DFT results

Task: estimate the PBE+U result for CuLi₄NiO₄ (Aea2).
Answer: magnetic moment 0.3 Bohr magnetons per atom

Q: What does rev-vdW-DF2 give for BrMn₂P (R3m)?
A: The magnetic moment is 0.5 Bohr magnetons per atom.

In experiments on unstrained Au2Mn (tetragonal, I4/mmm), the saturation moment per atom is 1.16 μB (in a saturating field, field-induced ferromagnetic state, extrapolated to infinite field and 0 K, magnetization).
Q: What does DFT-PBEsol give for Au₂Mn (I4/mmm) (+3% biaxial strain in (001), no Poisson relaxation)?
A: The magnetic moment is 1.4 Bohr magnetons per atom.

Task: estimate the DFT-PBEsol result for Mn₂As (dimanganese arsenide) (P4/nmm) (uniaxial [110] strain of +2.4%, laterally clamped).
Answer: magnetic moment 1.6 Bohr magnetons per atom

Task: estimate the DFT-PBE result for O₉Ru₂SnSr₃ (P4/mmm) (+2% biaxial strain in (110), no Poisson relaxation).
Answer: magnetic moment 0.3 Bohr magnetons per atom

Task: estimate the DFT-PBE result for Li3Co4O4F3 (I4/mmm) (+1% biaxial strain in the (001) plane).
Answer: magnetic moment 0.8 Bohr magnetons per atom

Q: What does DFT-PBEsol give for Al₈Fe₄Y (I4/mmm) (under biaxial strain of +1.6% in the (001) plane)?
A: The magnetic moment is 0.4 Bohr magnetons per atom.

Task: estimate the DFT-PBEsol result for GdSc (Pm3̄m) (remark: not the ground state).
Answer: magnetic moment 3.6 Bohr magnetons per atom